Calculated properties

Crystal & Symmetry & Case & Theory & Result \\
\hline
Sc6ZnS2 & P-62m & P-62m order with 67% unlike pairs & PBEsol & cell volume per atom 18.3 Å³ per atom \\
Ge$_{4}$Si$_{7}$C & Pm, monoclinic & - & r2SCAN & mean Ge-site bond distance (CN = 4) 2.364 Å \\
Hf$_{3}$Ta$_{2}$TiN$_{6}$ & P3m1, trigonal & - & SOGGA & calculated VBM–CBM gap 0.00 eV \\
Ga$_{5}$C$_{3}$N & P6$_{3}$mc, hexagonal & lattice fixed to that of Al$_{5}$C$_{3}$N & HSE06 & calculated VBM–CBM gap 1.50 eV \\